DFT results

Within HSE06 ΔSCF, a Ge atom (bonded to 2 Si at 2.33 to 2.35 Å, 1 Ge at 2.42 Å and 1 Sb at 2.60 Å; bonded to the added Sb; 1.9 Å into the Si0.75Ge0.25 from the Si0.75Ge0.25/SiO2 interface at the channel's lower face) at a Si dangling bond (backed by two Ge and one Si) with Sb in place of the Si (charge 0; 0.2 Å into the Si0.75Ge0.25 from the Si0.75Ge0.25/SiO2 interface at the channel's lower face) in a stack of HfO2/SiO2 on Si0.75Ge0.25(001) strained to Si (remark: atoms' shifts narrowly missed their lab check; one small model of the interface; the alloy is an ordered stand-in) is found to have a change in the same atom's Ge 2p binding energy on introducing the defect of 0.07 eV.